DFT results

| Crystal | Space group | Case | Functional | Remark | Result |
|---|---|---|---|---|---|
| Rh | Fm-3m | Co impurity on the (111) surface, unreconstructed, with the B step (close-packed, with a triangular microfacet), on the vicinal (332) surface with terraces 12.3 Å wide, one Co per 8.0 Å of step, with Co in place of a step-edge Rh atom | DFT-PBEsol | - | height above the unrelaxed step edge -0.20 Å; offset from the unrelaxed step edge towards the lower terrace -0.17 Å; shortest Co-Rh distance 2.45 Å |
| AlNi | Pm-3m | Cl adatom on the (110) surface, unreconstructed, with the step along [1-11], on the vicinal (5 4 -1) surface with terraces 10.5 Å wide, one Cl per 9.9 Å of step, with Cl at the step, bonded to 1 Ni of the step's edge, 1 Al of the terrace and 1 Ni of the terrace | DFT-PBEsol | - | height above the unrelaxed step edge 1.76 Å; offset from the unrelaxed step edge towards the lower terrace -1.44 Å; shortest Cl-Ni distance 2.29 Å |
| Mo | Im-3m | solute Sb on the (110) surface, unreconstructed, with the step along [1-11], on the vicinal (5 4 -1) surface with terraces 11.5 Å wide, one Sb per 8.1 Å of step, with Sb in place of a top-layer Mo atom at the step's foot | DFT-PBEsol | the guest largely left this site as it relaxed | height above the unrelaxed step edge -1.08 Å; offset from the unrelaxed step edge towards the lower terrace 1.93 Å; shortest Sb-Mo distance 2.68 Å |
| Ru | P63/mmc | solute Mn on the (0001) surface, unreconstructed, with the B step (close-packed, with a triangular microfacet), on the vicinal (01-19) surface with terraces 10.5 Å wide on average, between A and B steps in turn, one Mn per 8.1 Å of step, with Mn attached to the step as an adatom | DFT-PBEsol | - | height above the unrelaxed step edge -0.21 Å; offset from the unrelaxed step edge towards the lower terrace 2.25 Å; shortest Mn-Ru distance 2.44 Å |